Computed values

| crystal | symmetry | method | result |
|---|---|---|---|
| monoclinic BiHoRb₂S₄ | P2/m, No. 10 | r²SCAN+rVV10 | electron effective mass along b 0.23 mₑ; effective mass of electrons at an angle of 8° to the crystallographic a axis 0.55 mₑ; electron effective mass at 8° from the normal to the ab plane 2.0 mₑ |
| tetragonal C₁₂H₂₈BrN | I4̄, No. 82 | r²SCAN+rVV10 | ab-plane effective electron mass 0.78 mₑ; electron effective mass along c 1.8 mₑ |
| C22H20CuN4O6 | P-1 | r²SCAN+rVV10 | effective mass of electrons at an angle of 6° to [11̄0] 5.5 mₑ |
| trigonal IrFeZnO₆ | P3̄1c, No. 163 | r²SCAN+U | ab-plane effective electron mass 2.6 mₑ; electron effective mass along c 3.4 mₑ |
| Cs2NiVS4 | C2/c | r²SCAN+rVV10 | electron effective mass along b 7.6 mₑ; electron effective mass at 20° from the normal to the ab plane 12 mₑ; effective mass of electrons at an angle of 20° to the crystallographic a axis 20 mₑ |
| beta-LaSc3(BO3)4 | R32 | r²SCAN | electron effective mass along c 46 mₑ |
| β-La2WO6 | P212121 | r²SCAN | a-axis electron effective mass 7.7 mₑ; electron effective mass along c 14 mₑ; electron effective mass along b 22 mₑ |
| monoclinic Cs₂S₂O₃·H₂O | C2/m, No. 12 | r²SCAN | electron effective mass at 2° from the c axis 3.9 mₑ; electron effective mass along b 9.3 mₑ; electron eff. mass (2° off the (100) normal) 9.8 mₑ |
| orthorhombic InBa₃As₃ | Cmce, No. 64 | r²SCAN+rVV10 | electron effective mass along c 0.44 mₑ; electron effective mass along b 0.71 mₑ; a-axis electron effective mass 0.72 mₑ |
| tetragonal CuCa₂NSe | P4/mmm, No. 123 | r²SCAN | ab-plane effective electron mass 0.82 mₑ; electron effective mass along c 0.21 mₑ |
| monoclinic Tm₂Tl₃SbS₆ | C2/m, No. 12 | r²SCAN+rVV10 | effective mass of electrons at an angle of 6° to [101̄] 0.17 mₑ; conduction-band effective mass along the [101] axis 0.38 mₑ; electron effective mass along b 0.40 mₑ |
| monoclinic C₇H₉N | C2/c, No. 15 | r²SCAN+rVV10 | electron eff. mass (15° off the (100) normal) 1.2 mₑ; electron effective mass along b 1.5 mₑ; electron effective mass at 15° from the c axis 3.8 mₑ |
| triclinic HfTlPS₅ | P1̄, No. 2 | r²SCAN+rVV10 | electron effective mass at 3° from the b axis 0.44 mₑ; effective mass of electrons at an angle of 17° to [101̄] 3.1 mₑ; electron eff. mass (18° off the (100) normal) 7.1 mₑ |
| trigonal Cs₃H₂I | P3̄m1, No. 164 | r²SCAN+rVV10 | ab-plane effective electron mass 0.60 mₑ; electron effective mass along c 0.43 mₑ |
| rhombohedral Ga₂BaSb₂O₇ | R32, No. 155 | r²SCAN | ab-plane effective electron mass 0.65 mₑ; electron effective mass along c 41 mₑ |
| tetragonal VBa₃O₅ | P4/ncc, No. 130 | r²SCAN+U | ab-plane effective electron mass 3.8 mₑ; electron effective mass along c 6.3 mₑ |
| monoclinic La₃AsS₅Br₂ | Cc, No. 9 | r²SCAN+rVV10 | electron effective mass along b 1.5 mₑ; effective mass of electrons at an angle of 18° to [101̄] 2.4 mₑ; electron effective mass at 34° from the normal to the ab plane 3.4 mₑ |
| monoclinic CaSrBa₂Te₄ | P2/m, No. 10 | r²SCAN+rVV10 | conduction-band effective mass along the [101̄] axis 0.36 mₑ; effective mass of electrons at an angle of 2° to [101] 0.42 mₑ; electron effective mass along b 0.43 mₑ |
| orthorhombic Li₃At₂Cl | Imm2, No. 44 | r²SCAN+rVV10 | electron effective mass along c 0.31 mₑ; electron effective mass along b 0.33 mₑ; a-axis electron effective mass 0.35 mₑ |
| rhombohedral GaScRb₂Br₆ | R3̄, No. 148 | r²SCAN+rVV10 | ab-plane effective electron mass 1.9 mₑ; electron effective mass along c 2.4 mₑ |
| orthorhombic Si₂H₆S | Pbcn, No. 60 | r²SCAN+rVV10 | a-axis electron effective mass 0.85 mₑ; electron effective mass along b 1.1 mₑ; electron effective mass along c 1.5 mₑ |
| triclinic C₈H₁₆Ag₂N₈Pt | P1̄, No. 2 | r²SCAN+rVV10 | effective mass of electrons at an angle of 4° to the crystallographic a axis 0.32 mₑ; electron effective mass at 4° from the normal to the ac plane 2.0 mₑ |
| rhombohedral MnNa₃Rb₃Br₈ | R3̄m, No. 166 | r²SCAN+U+rVV10 | ab-plane effective electron mass 0.40 mₑ; electron effective mass along c 0.39 mₑ |
| monoclinic Zr₂La₂O₇ | C2/m, No. 12 | r²SCAN | electron effective mass along b 0.54 mₑ; electron effective mass at 10° from the normal to the ab plane 0.55 mₑ; effective mass of electrons at an angle of 10° to the crystallographic a axis 0.59 mₑ |